{"compound": "layered hexagonal (held flat) Zn0.67Mg0.33O with uncompensated vacancies on 2.08% of the O sites", "system": "stress-free, Zn32Mg16O47 SQS supercell, one configuration", "method": "r2SCAN+rVV10", "remark": "not checked against measurements", "lattice constant a [Å]": 3.429, "unit-cell dimension along the c axis [Å]": 4.336}
{"compound": "surface dissociation step CH3NCH2* + * → CH3NCH* + H* on Al/Sc-terminated Al3Sc(111)", "method": "RPBE//rev-vdW-DF2", "remark": "not checked against measurements", "reaction energy with each species adsorbed separately [eV]": 0.13}